the gas-phase protolysis Hf(OH)2I2 + H2O → Hf(OH)3I + HI | r²SCAN-D4//ωB97X-D3(BJ) (remark: the same calculation in ωB97M-V missed its lab check on activation energies; the saddle lies below the separated products) | activation enthalpy at 298 K (from separated reactants, singlet path): 10.8 kJ/mol
gas-phase abstraction Ru(CH2CHCH2)2(cod) + CH3 → Ru(cyclo[CH2CH2CHCHCH2CHCHCH])(CH2CHCH2)2 + CH4, cod: 1,5-cyclooctadiene | PBE0-D3(BJ)//ωB97X-D3(BJ) (remark: the same calculation in ωB97M-V missed its lab check on activation energies) | activation enthalpy at 298 K (from separated reactants, doublet path): 18.6 kJ/mol
the gas-phase reaction CH2CCHCHCHCCH → CHCCHCCHCCH + H2 | ωB97M(2)//PBE0-D3(BJ) (remark: the same calculation in ωB97M-V missed its lab check on main-group barriers) | activation enthalpy at 298 K (one step): 365.8 kJ/mol
gas-phase reaction Ga(C2H5)3 + CH3SH → Ga(C2H5)2(CH3S) + C2H6 | PW6B95-D3(BJ)//ωB97X-D3(BJ) (remark: the same calculation in ωB97M-V missed its lab check on activation energies) | activation enthalpy at 298 K (from separated reactants, singlet path): 29.3 kJ/mol
the gas-phase oxidative addition Mo(EtCp)2 + SiH4 → MoH(EtCp)2(SiH3) | r²SCAN-D4//ωB97X-D3(BJ) (remark: the same calculation in ωB97M-V missed its lab check on activation energies; spin-contaminated) | activation enthalpy at 298 K (from separated reactants, singlet path): 36.1 kJ/mol
gas-phase reaction between Ga(CH3)3 and CF3 yielding Ga(CH2)(CH3)2 and CHF3 by abstraction | PBE0-D3(BJ)//ωB97X-D3(BJ) (remark: the same calculation in ωB97M-V missed its lab check on activation energies) | activation enthalpy at 298 K (from separated reactants, doublet path): 20.8 kJ/mol
protonolysis reaction RuCl4 + HN(CH3)2 → Ru(N(CH3)2)Cl3 + HCl in the gas phase | r²SCAN-D4//ωB97X-D3(BJ) (remark: the same calculation in ωB97M-V missed its lab check on activation energies; a ground state's spin is unsure) | activation enthalpy at 298 K (from separated reactants, singlet path): 3.5 kJ/mol
the gas-phase ligand exchange WH2Cp2 + BCl3 → WHCp2Cl + BHCl2 | PBE0-D3(BJ)//ωB97X-D3(BJ) (remark: not checked against measurements) | activation enthalpy at 298 K (from separated reactants, singlet path): 41.9 kJ/mol
protonolysis reaction WCl6 + (CH3)3CNH2 → W((CH3)3CNH)Cl5 + HCl in the gas phase | ωB97M-V//ωB97X-D3(BJ) (remark: this method missed its lab check on activation energies) | activation enthalpy at 298 K (from separated reactants, singlet path): 81.1 kJ/mol
gas-phase reaction between Ta(CH3)3Cl2 and CF3 yielding Ta(CH2)(CH3)2Cl2 and CHF3 by abstraction | ωB97M-V//ωB97X-D3(BJ) (remark: this method missed its lab check on activation energies) | activation enthalpy at 298 K (from separated reactants, doublet path): 26.2 kJ/mol
gas-phase abstraction Mo((CH3)3CN)2Cl2 + SiCl3 → Mo((CH3)3CN)2Cl + SiCl4 | ωB97M-V//ωB97X-D3(BJ) (remark: this method missed its lab check on activation energies) | activation enthalpy at 298 K (from separated reactants, doublet path): -0.6 kJ/mol
gas-phase reaction Pt(acac)2 + CH3 → Pt(CH3C(O)CHC(CH2)O)(acac) + CH4, acac: acetylacetonate | PW6B95-D3(BJ)//ωB97X-D3(BJ) (remark: the same calculation in ωB97M-V missed its lab check on activation energies) | activation enthalpy at 298 K (from separated reactants, doublet path): 28.3 kJ/mol
vapor-phase oxidative addition Ir(Me-amd)(CO) + CH3CH2I ⟶ Ir(Me-amd)(C2H5)I(CO), Me-amd: N,N'-dimethylacetamidinate | PBE0-D3(BJ)//ωB97X-D3(BJ) (remark: the same calculation in ωB97M-V missed its lab check on activation energies; backside and radical paths weren't searched) | activation enthalpy at 298 K (from separated reactants, singlet path): -65.0 kJ/mol
the gas-phase ligand exchange Ta(CH3)3Cl2 + GeH4 → TaH(CH3)3Cl + GeH3Cl | PBE0-D3(BJ)//ωB97X-D3(BJ) (remark: not checked against measurements) | activation enthalpy at 298 K (from separated reactants, singlet path): 121.9 kJ/mol
gas-phase Al(N(CH3)2)3 + PH3 → Al(N(CH3)2)2(PH2) + HN(CH3)2 | ωB97M-V//ωB97X-D3(BJ) (remark: this method missed its lab check on activation energies) | activation enthalpy at 298 K (from separated reactants, singlet path): 65.7 kJ/mol
gas-phase formation of ZrH3Cl and SiH3Cl from ZrH2Cl2 and SiH4 via ligand exchange | CCSD(T)//ωB97X-D3(BJ) (remark: not checked against measurements; the saddle lies below the separated products; its basis overbinds saddles with such heavy atoms, so the barrier is probably too low) | activation enthalpy at 298 K (from separated reactants, singlet path): 100.6 kJ/mol
abstraction reaction F + Rh(Me-amd)(CO)2 → HF + Rh(CH3NC(CH3)NCH2)(CO)2 (gas phase), Me-amd: N,N'-dimethylacetamidinate | r²SCAN-D4//ωB97X-D3(BJ) (remark: the same calculation in ωB97M-V missed its lab check on activation energies; a lower saddle may exist) | activation enthalpy at 298 K (from separated reactants, doublet path): -168.0 kJ/mol
gas-phase reaction MoO2BrI + HI → MoO2I2 + HBr | ωB97M-V//ωB97X-D3(BJ) (remark: this method missed its lab check on activation energies) | activation enthalpy at 298 K (from separated reactants, singlet path): 60.7 kJ/mol
the gas-phase silylation Ni(Me-amd)2 + SiH4 → Ni(Me-amd)(SiH3) + HMe-amd, HMe-amd: N,N'-dimethylacetamidine, Me-amd: N,N'-dimethylacetamidinate | PBE0-D3(BJ)//ωB97X-D3(BJ) (remark: not checked against measurements; the saddle lies below the separated products) | activation enthalpy at 298 K (from separated reactants, triplet path): 61.5 kJ/mol
gas-phase reaction GeCl3F + HF → GeCl2F2 + HCl | PBE0-D3(BJ)//ωB97X-D3(BJ) (remark: the same calculation in ωB97M-V missed its lab check on activation energies) | activation enthalpy at 298 K (from separated reactants, singlet path): 91.8 kJ/mol
the gas-phase oxygen transfer Ir(C2H4)(acac) + N2O → IrO(C2H4)(acac) + N2, acac: acetylacetonate | PBE0-D3(BJ)//ωB97X-D3(BJ) (remark: the same calculation in ωB97M-V missed its lab check on activation energies; spin-contaminated; strong spin-orbit coupling is left out; a far lower saddle may exist) | activation enthalpy at 298 K (from separated reactants, singlet path): -13.7 kJ/mol
the gas-phase protolysis Ru(OH)2Cl2 + H2O → Ru(OH)3Cl + HCl | PW6B95-D3(BJ)//ωB97X-D3(BJ) (remark: the same calculation in ωB97M-V missed its lab check on activation energies; the saddle lies below the separated products) | activation enthalpy at 298 K (from separated reactants, singlet path): -5.1 kJ/mol
gas-phase reaction RuF5 + HBr → RuBrF4 + HF | r²SCAN-D4//ωB97X-D3(BJ) (remark: the same calculation in ωB97M-V missed its lab check on activation energies) | activation enthalpy at 298 K (from separated reactants, quartet path): -72.8 kJ/mol
gas-phase protolysis Rh(C2H4)2(acac) + N2H4 → Rh(NH2NH)(C2H4)2 + Hacac, Hacac: acetylacetone (enol), acac: acetylacetonate | PBE0-D3(BJ)//ωB97X-D3(BJ) (remark: the same calculation in ωB97M-V missed its lab check on activation energies; a lower saddle may exist) | activation enthalpy at 298 K (from separated reactants, singlet path): 84.2 kJ/mol
the gas-phase oxidative addition IrCl(CO)2 + CH3CH2I → Ir(C2H5)ClI(CO)2 | PW6B95-D3(BJ)//ωB97X-D3(BJ) (remark: the same calculation in ωB97M-V missed its lab check on activation energies; backside and radical paths weren't searched) | activation enthalpy at 298 K (from separated reactants, singlet path): 0.8 kJ/mol
the gas-phase ligand exchange Sn(N(CH3)2)4 + Al(CH3)3 → Sn(N(CH3)2)3(CH3) + Al(N(CH3)2)(CH3)2 | PBE0-D3(BJ)//ωB97X-D3(BJ) (remark: not checked against measurements) | activation enthalpy at 298 K (from separated reactants, singlet path): -55.9 kJ/mol
the gas-phase addition CrO2Cl2 + SiH2Cl2 → CrO(SiH2ClO)Cl3 | ωB97M-V//ωB97X-D3(BJ) (remark: not checked against measurements; part of the path wasn't followed, so the barrier may be higher) | activation enthalpy at 298 K (from separated reactants, singlet path): 127.1 kJ/mol
gas-phase silylation Ni(tmeda)Cl2 + SiHCl3 → Ni(SiCl3)(tmeda)Cl + HCl, tmeda: tetramethylethylenediamine | PBE0-D3(BJ)//ωB97X-D3(BJ) (ωB97X-V for some structures) (remark: not checked against measurements) | activation enthalpy at 298 K (from separated reactants, triplet path): 103.7 kJ/mol
gas-phase reaction Hf(MeCp)2(CH3)2 + Si(OH)(CH3)(OSiH3)2 → Hf(OSi(CH3)(OSiH3)2)(MeCp)2(CH3) + CH4, second reactant: a molecular model of a silanol beside a methyl; surface modeled: a low-k organosilicate | PW6B95-D3(BJ)//ωB97X-D3(BJ) (remark: not checked against measurements) | activation enthalpy at 298 K (from separated reactants, singlet path): -12.4 kJ/mol
gas-phase formation of SiH(OCH3)3 and GeH3OCH3 from Si(OCH3)4 and GeH4 via ligand exchange | ωB97M-V//ωB97X-D3(BJ) (remark: not checked against measurements) | activation enthalpy at 298 K (from separated reactants, singlet path): 154.7 kJ/mol
gas-phase reaction Sn(CH3)4 + N2H4 → Sn(NH2NH)(CH3)3 + CH4 | PW6B95-D3(BJ)//ωB97X-D3(BJ) (remark: the same calculation in ωB97M-V missed its lab check on activation energies) | activation enthalpy at 298 K (from separated reactants, singlet path): 166.4 kJ/mol
gas-phase reaction MoF6 + CH3CH2OH → Mo(CH3CH2O)F5 + HF | PW6B95-D3(BJ)//ωB97X-D3(BJ) (remark: the same calculation in ωB97M-V missed its lab check on activation energies) | activation enthalpy at 298 K (from separated reactants, singlet path): 35.4 kJ/mol